Computed values

Within r²SCAN-D4//ωB97X-D3(BJ), the gas-phase dissociation C6F14 → n-C4F9 + C2F5 (parent molecule: perfluorohexane) (remark: not checked against measurements) is found to have a bond dissociation energy at 0 K of 3.32 eV.
Within r²SCAN-D4//ωB97X-D3(BJ), the dissociation of gaseous W(CO)<sub>2</sub>(NH<sub>3</sub>) into W(CO)<sub>2</sub> and NH<sub>3</sub> (remark: not checked against measurements) is found to have a bond dissociation energy at 0 K of 1.46 eV.
Within CCSD(T)//ωB97X-D3(BJ), the gas-phase dissociation SiHMe2Cl → SiMe2Cl + H (remark: not checked against measurements) is found to have a bond dissociation energy at 0 K of 3.99 eV.
Within B2GP-PLYP-D3(BJ)//ωB97X-D3(BJ), the unimolecular decomposition of MoHCl<sub>3</sub>(g) to MoHCl<sub>2</sub>(g) and Cl(g) (remark: not checked against measurements) is found to have a bond dissociation energy at 0 K of 3.96 eV.
the gas-phase dissociation SnMe3Br → SnMe3 + Br was studied in r²SCAN-D4//ωB97X-D3(BJ) (remark: not checked against measurements), where its bond dissociation energy at 0 K equals 3.69 eV.
Within B2GP-PLYP-D3(BJ)//ωB97X-D3(BJ), the gas-phase dissociation BMe2Et → BMe2 + C2H5 (remark: not checked against measurements) is found to have a bond dissociation energy at 0 K of 4.16 eV.
Within PBE0-D3(BJ)//ωB97X-D3(BJ), the gas-phase dissociation InCl2(dmae) → InCl(dmae) + Cl (dmae: 2-dimethylaminoethoxo) (remark: not checked against measurements) is found to have a bond dissociation energy at 0 K of 3.98 eV.
the unimolecular decomposition of InBr<sub>2</sub>(g) to InBr(g) and Br(g) was studied in CCSD(T)//ωB97X-D3(BJ) (remark: not checked against measurements), where its bond dissociation energy at 0 K equals 1.35 eV.
the gas-phase dissociation Ga(MeCp)Me → GaMe + MeCp was studied in PBE0-D3(BJ)//ωB97X-D3(BJ) (remark: not checked against measurements), where its bond dissociation energy at 0 K equals 1.22 eV.
the unimolecular decomposition of CClI<sub>3</sub>(g) to CClI<sub>2</sub>(g) and I(g) was studied in CCSD(T)//ωB97X-D3(BJ) (remark: not checked against measurements), where its bond dissociation energy at 0 K equals 1.58 eV.
Within PBE0-D3(BJ)//ωB97X-D3(BJ), the dissociation of gaseous GeCl<sub>2</sub>(OH) into GeCl<sub>2</sub> and OH (remark: not checked against measurements) is found to have a bond dissociation energy at 0 K of 2.19 eV.
Within ωB97M-V//ωB97X-D3(BJ), the gas-phase dissociation MoCp(NH2)2 → Mo(NH2)2 + Cp (remark: not checked against measurements; a ground state's spin is unsure) is found to have a bond dissociation energy at 0 K of 3.45 eV.
Within CCSD(T)//ωB97X-D3(BJ), the gas-phase dissociation MeOCH2CH2OMe → CH3OCH2CH2OCH2 + H (parent molecule: 1,2-dimethoxyethane) (remark: not checked against measurements) is found to have a bond dissociation energy at 0 K of 4.10 eV.
Within PBE0-D3(BJ)//ωB97X-D3(BJ), the gas-phase dissociation Hdmap → (CH3)2NCH2C(CH3)OH + H (parent molecule: 1-dimethylamino-2-propanol) (remark: not checked against measurements) is found to have a bond dissociation energy at 0 K of 3.67 eV.
the gas-phase dissociation GaMe2(tBu) → GaMe2 + tBu was studied in B2GP-PLYP-D3(BJ)//ωB97X-D3(BJ) (remark: not checked against measurements), where its bond dissociation energy at 0 K equals 2.74 eV.
Within ωB97M-V//ωB97X-D3(BJ), the gas-phase dissociation Co(EtCp)H → Co(EtCp) + H (remark: not checked against measurements) is found to have a bond dissociation energy at 0 K of 3.02 eV.
Within B2GP-PLYP-D3(BJ)//ωB97X-D3(BJ), the gas-phase dissociation MoMeF3 → MoF3 + CH3 (remark: not checked against measurements) is found to have a bond dissociation energy at 0 K of 2.27 eV.
Within PBE0-D3(BJ)//ωB97X-D3(BJ), the unimolecular decomposition of ZrCl<sub>3</sub>(O<sub>2</sub>CH)(g) to ZrCl<sub>2</sub>(O<sub>2</sub>CH)(g) and Cl(g) (remark: not checked against measurements) is found to have a bond dissociation energy at 0 K of 4.65 eV.
the unimolecular decomposition of C<sub>4</sub>H<sub>2</sub>(g) to CHCCC(g) and H(g) (parent molecule: butadiyne) was studied in r²SCAN-D4//ωB97X-D3(BJ) (remark: not checked against measurements), where its bond dissociation energy at 0 K equals 5.38 eV.
Within PBE0-D3(BJ)//ωB97X-D3(BJ), the unimolecular decomposition of GeCl<sub>2</sub>(NH<sub>2</sub>)(g) to GeCl(NH<sub>2</sub>)(g) and Cl(g) (remark: not checked against measurements) is found to have a bond dissociation energy at 0 K of 2.05 eV.
the gas-phase dissociation WF5(OSiMe3) → WF5 + OSiMe3 was studied in B2GP-PLYP-D3(BJ)//ωB97X-D3(BJ) (remark: not checked against measurements), where its bond dissociation energy at 0 K equals 4.94 eV.
Within B2GP-PLYP-D3(BJ)//ωB97X-D3(BJ), the gas-phase dissociation SnF4(OH2) → SnF3(OH2) + F (remark: not checked against measurements) is found to have a bond dissociation energy at 0 K of 4.68 eV.
Within PBE0-D3(BJ)//ωB97X-D3(BJ), the gas-phase dissociation SnCp → Sn + Cp (remark: not checked against measurements; an atom's spin-orbit lowering may be too small) is found to have a bond dissociation energy at 0 K of 2.40 eV.
the unimolecular decomposition of ScI<sub>2</sub>(OH)(g) to ScI(OH)(g) and I(g) was studied in CCSD(T)//ωB97X-D3(BJ) (remark: not checked against measurements), where its bond dissociation energy at 0 K equals 3.81 eV.